We ran SevenNet-l3i5 (machine-learned potential) on Ag2B2CTm (space group I4/mmm) and found that its lowest zone-center optical phonon frequency (negative if imaginary) is -33.93 cm^-1.